DFT results

formula	space group	case	method	elastic strain energy [meV/atom]	tension-positive uniaxial stress [GPa]
GaIn5N6	#156	[11-20] axis strained uniaxially by -1%	DFT-PBEsol	0.752	-1.571